| Crystal | Symmetry | Case | Method | Remark | Result |
|---|---|---|---|---|---|
| unpassivated silicon (100) in the p(2×2) tilted-dimer structure | - | C atom (in C2H6N; bonded to 3 H and N; 1.7 Å above the adsorbate-free surface's top heavy atom) of reacted Sn(NMe2)4 (split into C6H18N3Sn (on Si) and C2H6N (on Si)), coverage 0.85 per nm² | HSE06 ΔSCF on r²SCAN+rVV10 geometries | not checked against measurements; other products may be lower | core-level C 1s binding-energy shift (relative to C bonded to 3 H and N in gaseous Sn(NMe2)4) -0.41 eV |
| gas-phase reaction Ru(CH2CHCH2)2(cod) → Ru(cyclo[CH2CH2CHCHCH2CHCHCH])(CH2CHCH2) + CH3CHCH2 | - | cod: 1,5-cyclooctadiene | PBE0-D3(BJ) | not checked against measurements | reaction enthalpy at 298 K 120.9 kJ/mol; reaction entropy at 298 K and 1 bar 221 J/(mol K) |
| gadolinium-doped wurtzite GaN (8.33% of cation sites) | - | (0001) film at -2% biaxial strain, one quasi-random Ga44Gd4N48 cell, single domain | PBEsol | the same calculation in r2SCAN+rVV10 missed its lab check | piezoelectric constant d33,f of a clamped film (along its normal) 1.89 pm/V |
| β-gallium sesquioxide | C2/m, #12 | (Mg_{Ga} + H_{i}) complex, charge +1, spin 1/2, on the Ga site with 6 O at a mean 2.00 Å, about C1 symmetry, nucleus: Ga with 6 O at 1.93 to 2.11 Å, 2.11 Å from the atom with the most spin | PBEsol on HSE06 geometries | the isotropic part lacks core polarization | isotropic ⁶⁹Ga hyperfine coupling a -39.8 MHz; axial ⁶⁹Ga hyperfine coupling b (A∥ = a + 2b) -0.46 MHz |
| hydrogen segregated at the Ru(0001)∥O-terminated α-quartz SiO2(0001) coincidence interface | - | one solute atom per 0.82 nm², matched at 13:4 surface cells, rotated by 13.9°, SiO2 strained by -0.9% and -0.9% | r²SCAN | not checked against measurements; an idealized interface, with no sites tried inside the SiO2 | segregation energy from an interstitial site in bulk Ru (negative if bound) (most stable site) -0.67 eV |
| neodymium-doped wurtzite GaN (25% of cation sites) | - | stress-free, one quasi-random Ga36Nd12N48 cell | r²SCAN+rVV10 | not checked against measurements | electromechanical coupling kt² 3.7 % |
| gas-phase electron-impact dissociative ionization e + Ge(SiCl3)Cl3 → GeCl3⁺ + SiCl3 + 2e | - | - | B2GP-PLYP-D3(BJ)//ωB97X-D3(BJ) | not checked against measurements | thermochemical threshold energy at 0 K 11.45 eV |
| Al-terminated γ-TiAl(110) with one Ti atom replaced by Ni at a depth of 4.2 Å | - | indices of the four-atom cell | rev-vdW-DF2 | - | height of Ni above the clean surface's top atoms -4.11 Å; displacement of Ni from the lattice site 0.05 Å; distance from Ni to the nearest Ti 2.73 Å; distance from Ni to the nearest Al 2.74 Å; Bader charge of Ni -1.05 e; largest displacement of a host atom 0.12 Å |
| reduced-density amorphous InGaZnO4 (ρ = 5.53 g cm⁻³) | - | O atom (bonded to 1 In and 2 Zn; 3.40 Å from the defect) at an O vacancy holding one H (charge -1; as H on metal; the missing O was bonded to 2 In, 1 Ga and 1 Zn; nearest metals Zn at 1.6 Å, In at 2.0 Å, In at 2.7 Å, Ga at 3.3 Å and Zn at 3.4 Å) | HSE06 on r²SCAN geometries | such values missed their lab check; a learned potential made the glass; metals trap two of the electrons, and in HSE06 such forms are almost never as stable as charge +1; includes a lasting rearrangement of the glass | quadrupole coupling C_Q of ¹⁷O 4.91 MHz |
| a single Ti adatom on TiN(111), with a full layer of F in the places of the next N | - | including any reaction with the surface | RPBE | the same calculation in r2SCAN+rVV10 missed its lab check; it reacts with the surface, and a lower structure may well be missing; an idealized termination | binding energy against the free atom (positive if bound) 3.08 eV |
| α-cristobalite SiO2(101) with 4.9 single silanols per nm² | - | C atom (in C4H12NSi; bonded to N and 3 C) of the adsorbed product of the step O-H* + SiH2(NHtBu)2 → O-SiH2(NHtBu)* + tBuNH2, coverage 0.61 per nm² | HSE06 ΔSCF on r²SCAN+rVV10 geometries | its lab check passed, but had no case like this; the product may have lower forms | core-level C 1s binding energy (from the vacuum level of the adsorbate-free surface, calibrated to one measured line) 291.75 eV |
| wurtzite GaN with B on 6.25% of the cation sites | - | stress-free, one quasi-random Ga45B3N48 cell | r²SCAN+rVV10 | this method missed its lab check | optical permittivity perpendicular to c 5.38; optical permittivity along c 5.55 |
| the gas-phase reaction HfCl4 + HOSiH2OSiH2OH → Hf(OSiH2OSiH2OH)Cl3 + HCl | - | second reactant: a molecular model of a pair of neighbouring silanols; surface modeled: silica | PW6B95-D3(BJ)//ωB97X-D3(BJ) | not checked against measurements; the saddle lies below the separated products; a proton relay through the neighboring OH wasn't searched, and can be far lower; another of the model's groups binds in the highest saddle, which may lie too low | activation enthalpy at 298 K (from separated reactants, singlet path) -63.8 kJ/mol |
| 4H-SiC | P63mc | interstitial Ti, 4H polytype, charge +3, spin 1/2, about Cs symmetry, nucleus: C with 4 Si at 1.77 to 1.90 Å, 3.96 Å from the atom with the most spin | r²SCAN on HSE06 geometries | a mean over unlike nuclei or directions | net spin on the atom (in its Voronoi cell) 0.005 electrons |
| gaseous SiH(OEt)2 | - | name: diethoxohydridosilicon | ωB97X-D3(BJ) | - | zero-point energy 4.099 eV |
| AlN (wurtzite), Sr content 8.33% and Hf content 8.33% of cation sites | - | stress-free, one quasi-random Al40Sr4Hf4N48 cell | r²SCAN+rVV10 | - | volume per cation site 22.78 Å³; c/a ratio 1.583; mean internal parameter u 0.3851 |
| gaseous InH3(SMe2) | - | name: (dimethyl sulfide)trihydridoindium | ωB97M-V//ωB97X-D3(BJ) | not checked against measurements | vertical ionization energy 9.65 eV; adiabatic electron affinity (the anion is in loosely held pieces) 0.27 eV; anion vertical detachment energy (the anion is in loosely held pieces) 3.82 eV |
| gaseous CHFI2⁺ | - | doublet, rearranged, cation of: fluorodiiodomethane | ωB97X-D3(BJ) | - | Hirshfeld charge on the C atom 0.05 e; Hirshfeld charge on the H atom 0.10 e; Hirshfeld charge on the F atom -0.01 e; Hirshfeld charge on each I atom 0.43 e; Hirshfeld spin population on the C atom 0.02; Hirshfeld spin population on the H atom 0.00 |
| bare Cu(111) | - | ordered monolayer of the phosphonic acid C8H19O3P (R-PO(OH)2 → RPO3* + H2, R = octyl), 4.55 molecules per nm², 1 per cell | optB88-vdW on rev-vdW-DF2 geometries | not checked against measurements; noisy by about 0.05 eV | work function of the uncoated surface 5.08 eV |
| interstitial C at the (011) twin boundary in C54 TiSi2 | - | 0.88 solute atoms per nm², with a the shortest axis and c the longest | r²SCAN | not checked against measurements | segregation energy from the same sort of site in bulk TiSi2 (negative if bound) (most stable site) -0.14 eV |
| an extra Cu atom in densified amorphous SiO2 | - | charge +1, mean over cells | r²SCAN | the glass is a bond-switching model | Bader charge of Cu (at the transition state of migration) 0.76 e; net spin moment (at the transition state of migration) 0 μB; distance from Cu to its nearest atom (at the transition state of migration) 1.97 Å; strain energy of the glass (at the transition state of migration) 0.63 eV |
| gaseous IrOF | - | name: fluorooxoiridium | binary-encounter-Bethe (BEB) theory on Hartree-Fock orbitals with an ωB97M-V threshold | not checked against measurements; Hartree-Fock's electronic state may differ from DFT's | total electron-impact ionization cross section at 100 eV 6.72 Å²; total electron-impact ionization cross section at 200 eV 5.88 Å²; total electron-impact ionization cross section at 500 eV 3.75 Å²; total electron-impact ionization cross section at 1000 eV 2.36 Å² |
| the reaction COOH* → CO* + OH* on Rh(111) | - | - | harmonic transition-state theory on r²SCAN+rVV10//rev-vdW-DF2 | the same calculation in rev-vdW-DF2 missed its lab check on barriers; the slab's lower magnetic state isn't used | log10 of the forward rate constant in s⁻¹ (200 °C) 7.9; log10 of the forward rate constant in s⁻¹ (300 °C) 8.9; log10 of the forward rate constant in s⁻¹ (400 °C) 9.6; log10 of the backward rate constant in s⁻¹ (300 °C, per site at unit coverages) 2.4 |
| the gas-phase dissociative ionization e⁻ + nHexNH2 → NH2CH2CH2CH2CH2⁺ (rearranged) + C2H5 + 2 e⁻ | - | parent molecule: hexylamine | PBE0-D3(BJ)//ωB97X-D3(BJ) | - | thermochemical threshold energy at 0 K 8.77 eV |
| the fcc Ir(111) / about 10 Å of melt-quenched W2C / fcc Ir(111) junction | - | the lowest in energy of 3 small samples, listed from the bottom up, close-packed rows parallel, the two leads aligned | PBEsol | the same calculation in r2SCAN missed its lab check; a learned potential made the glass | rigid work of separation (at the weakest rigid cut) 4.53 J/m²; relaxed work of separation (at the weakest rigid cut) 4.37 J/m²; rigid work of separation (between the lower Ir and the W2C) 6.35 J/m²; rigid work of separation (between the W2C and the upper Ir) 6.32 J/m² |
| solid W(C5H5)(CF3)(CO)3 (CF3 has SMILES F[C-](F)F) | - | molecular crystal, space group P1, 1 formula unit per primitive cell, hypothetical packing copied from the Mo analogue | rev-vdW-DF2 | this method missed its lab check on differences between like compounds; this functional's sublimation energies depend on the pseudopotentials | static sublimation energy (no vibrations) 98.7 kJ/mol; sublimation enthalpy at 298 K 93.7 kJ/mol; energy to separate the crystal into unrelaxed molecules 101.1 kJ/mol; energy change of a free molecule on relaxing from its shape in the crystal -2.4 kJ/mol |
| wurtzite AlN with Sb on 33.3% of the cation sites | - | stress-free, one quasi-random Al32Sb16N48 cell, single domain | r²SCAN | not checked against measurements; the gap is narrow, which makes responses unsure; functionals disagree widely | piezoelectric constant e33 0.69 C/m² |
| amorphous Al2O3 with 7.2×10¹⁴ OH/cm² | - | reaction O-H* + MoO2Cl2 → O-MoO2Cl* + HCl at a full inhibitor layer of dichlorodimethylsilane (bound by SiMe2Cl2 + H* → SiC2H6Cl* + HCl; 3.6 per nm²), less one molecule per cell,, 1.11 nm² cell, gas at 10 Pa | transition-state theory on HSE06-D3(BJ)//r²SCAN+rVV10 | not checked against measurements; one patch of a glass that a learned potential made; the slab has a lower form; with estimated vibrations | log10 of the net rate per site in s⁻¹, ignoring competing reactions (250 °C) -6.6; log10 of the net rate per site in s⁻¹, ignoring competing reactions (400 °C) -5.4; log10 of the net rate per site in s⁻¹, ignoring competing reactions (550 °C) -4.6 |
| splitting of the silicon model compound Si(SiH3)F2-SiH3 at the Si-Si bond by HF in water | - | no further explicit waters, etchant at 1 mol/L, direct path with no adduct | DLPNO-CCSD(T)/CBS//B3LYP-D4 plus ωB97M-V/SMD solvation | this method missed its lab check; the change with temperature is unreliable | log10 of the Eyring rate per bond in s⁻¹ (80 °C, 1 mol/L of etchant) -14.7 |
| gaseous SiCpCl⁺ | - | doublet, cation of: chloro(cyclopentadienyl)silicon | ωB97X-D3(BJ) | - | zero-point energy 2.366 eV |
| gas-phase dissociative ionization e⁻ + PhNO2 → C6H4NO2 (SMILES O=[N+]([O-])c1[c]cccc1) + H⁺ + 2 e⁻ | - | parent molecule: nitrobenzene | ωB97M-V//ωB97X-D3(BJ) | - | thermochemical threshold energy at 0 K 18.41 eV |
| aqueous half-reaction [FeCl3(H2O)3] + e⁻ ⇌ [FeCl3(H2O)2]⁻ + H2O | - | - | ωB97M-V/SMD//B3LYP-D4 with no outer waters and a literature proton hydration energy | this method missed its lab check; the method's mean absolute error on like measurements is 0.49 V | standard reduction potential vs SHE 1.05 V |